First-principles data

According to transition-state theory on rev-vdW-DF2//r2SCAN+rVV10, the reaction Si2H6(g) + H* → Si2H5* + H2(g) (exchange with a surface group; the molecule's Si atom gives one of its own H atoms to the leaving group, and takes the surface's) at a surface Si atom on H:Si(111) surface (simulation box cross-sectional area: 1.15 nm2) (remark: not checked against measurements) has a log10(r/s⁻¹) per free site from the gas at 1 Torr and 400 °C of -8.9, a log10(r/s⁻¹) per free site from the gas at 1 Torr and 600 °C of -5.7, a log10(r/s⁻¹) per free site from the gas at 1 Torr and 800 °C of -3.7, a log10(r/s⁻¹) per free site from the gas at 1 Torr and 1000 °C of -2.2, a log10 of the rate constant (s⁻¹) for reaction from the adsorbed state at 400 °C of -0.9 and a log10 of the rate constant (s⁻¹) for reaction from the adsorbed state at 600 °C of 2.5.

At the r2SCAN-D4//ωB97X-D3(BJ) level, the gas-phase ion-pair formation e⁻ + GeN → Ge⁻ + N⁺ + e⁻ (parent molecule: germanium mononitride) (remark: not checked against measurements) shows a thermochemical onset at 0 K of 16.86 eV.